Simulation summary

Calculations on carbon dioxide (CO2) (Pnma) (at 4 GPa) with HSE06+D3 (remark: doubtful: two programs disagree under rVV10) yield a lattice constant a of 8.537 Å.

Calculations on Hf2Ti4NiSb (Pm) (-1.6% biaxial strain in the (100) plane) with r²SCAN yield a lattice constant a of 5.243 Å, a unit-cell edge length b of 5.080 Å, a lattice parameter c of 5.167 Å, a mass density of 8.795 g/cm3, a mean NN distance of 2.559 Å and a minimum first-shell coordination distance d_min of Ti of 2.422 Å.

Calculations on GaB3N4 (Imm2) (at 6 GPa) with r2SCAN+D3(BJ) yield a lattice constant a of 2.627 Å, a unit-cell edge length b of 11.99 Å, a lattice parameter c of 4.718 Å, a mass density of 3.534 g/cm3, a mean NN distance of 1.493 Å and a minimum first-shell coordination distance d_min of B of 1.343 Å.

Calculations on Ti2Fe3Al (P4/mmm) with r²SCAN yield a lattice constant a of 2.914 Å, a lattice parameter c of 8.673 Å, a mass density of 6.543 g/cm3, a mean NN distance of 2.506 Å, a minimum first-shell coordination distance d_min of Al of 2.512 Å and a longest Al bond length in the first coordination shell of 2.914 Å.